Simulation summary

Calculations on iridium dioxide [P4_2/mnm, no. 136] with Ziman's formula (on r2SCAN's electron-phonon coupling, with PBEsol's spin-orbit correction) yield a rise of the phonon-limited resistivity with temperature at 300 K in r2SCAN, with any correction for spin-orbit coupling of 0.562 % per K.